Simulation summary

Task: estimate the PBE0-D3(BJ)//ωB97X-D3(BJ) result for the gas-phase dissociative electron attachment e⁻ + ZrH(vinyl)3 → Zr(vinyl)3 + H⁻ (remark: not checked against measurements).
Answer: minimum energy thermochemically required for the reaction at 0 K 2.30 eV